Computed values

Task: estimate the rev-vdW-DF2 result for FeRh2Sn (I4/mmm) (remark: not the ground state).
Answer: net magnetic moment 0.00 μB/atom
Measurements on it find a saturation moment per atom of 0.76 μB (tetragonally distorted Heusler, from low-field study).

Task: estimate the PBEsol+SOC result for AsFe4P (Imma, no. 74) (remark: not the ground state).
Answer: net magnetic moment 0.94 μB/atom

Q: What does r²SCAN give for calcium manganese lead germanide (Ca2Mn4PbGe3) (Amm2, no. 38)?
A: The net magnetic moment is 1.56 μB/atom.

Q: What does DFT-LDA give for BaMnPF (P4/nmm)?
A: The net magnetic moment is 0.90 μB/atom.